DFT results

Task: estimate the r2SCAN+D3(BJ) result for an atomically thin sheet of Sn₃ZnO₄ [Pmm2, orthorhombic] (layer count 2).
Answer: hole mass (harmonic mean over directions) 0.666 m_e

Task: estimate the PBE+D3(BJ) result for HfTiN₂Br₂ [P2₁/m, monoclinic] (remark: doubtful).
Answer: hole mass (harmonic mean over directions) 0.465 m_e